crystal, system, theory, remark, shortest distance between Ta atoms across the vacancy [Å]
an N vacancy in a stack of amorphous HfO2 between TaN(001) electrodes with 4.8 more O per nm², "4.4 Å inside the electrode from interface 1, at a site bonded to 6 Ta, 8.0×10¹³ per cm²", r2SCAN, one site in one model, 2.85